DFT results

* tetragonal LaCuOTe in P4/nmm, no. 129: HSE06 net magnetic moment μ 0.00 μB per atom
* monoclinic Al(CO₃)(OH) in Cc, no. 9: HSE06 calculated E_gap 7.05 eV
* cubic Mn-Ni-Ru-Sn compound MnNiRuSn in F-43m, no. 216: r2SCAN ΔHf -0.21 eV per atom
* rhombohedral sodium lanthanum titanium oxide (NaLaTi₂O₆) in R32, no. 155: HSE06 calculated E_gap 3.65 eV